When tetragonal CaRh$_{4}$P$_{3}$ in P4/mmm is calculated with DFT (r2SCAN), the atomic volume is 15.0 Å³ per atom.